First-principles data

| crystal | space group | functional | formation energy per atom [eV per atom] |
|---|---|---|---|
| magnesium cadmium tungsten oxide MgCd2WO6 | R3 | r²SCANh | -2.1 |